First-principles data

PBE+U gives Rb3Fe2F9 (P63/mmc) a formation energy of -2.89 eV per atom. DFT-LDA gives Ti7NiSi8 (Pm) (remark: doubtful: it includes the strain energy of another functional's geometry) a formation energy of -0.73 eV per atom. GGA-PBEsol predicts that manganous sulfide (P63/mmc) has a formation energy of -0.62 eV per atom. As measured, MnS (alabandite, Fm-3m) has a formation enthalpy of -49 kcal/mol (298 K). MACE-MPA-0 (machine-learned potential) gives CaZn6O7 (Imm2) a formation energy of -1.75 eV per atom.